Computed values

crystal  case  method  Bader charge of the N atom (in the top atomic layer) [e]  Bader charge of the N atom (in the second atomic layer) [e]  Bader charge of the N atom (in the third atomic layer) [e]  Bader charge of the N atom (in the fourth atomic layer) [e]  Bader charge of the N atom (in the sixth atomic layer) [e]
AlAs(110) clean surface  neutral N atom on As's site, A = 1.36 nm² per surface cell  r2SCAN+rVV10  -2.41  -2.50  -2.47  -2.47  -2.46